Calculations on Ge on Si's site next to interstitial Fe in diamond cubic Si (space group Fd-3m) (charge +1, spin 3/2, about Cs symmetry) with HSE06 yield a net spin magnetization summed over all Fe sites of 2.77 electrons, a net spin magnetization summed over all Ge sites of -0.02 electrons and a net spin magnetization summed over all Si sites of 0.24 electrons. With DD-PBE0 on HSE06 geometries, we obtain for a Fe interstitial (Fe_i) in monoclinic hafnium dioxide (space group P21/c) (q = -1, S = 1/2, approximately C1 symmetry) a net spin magnetization summed over all Fe sites of 1.53 electrons, a net spin magnetization summed over all Hf sites of -0.41 electrons and a net spin magnetization summed over all O sites of -0.12 electrons.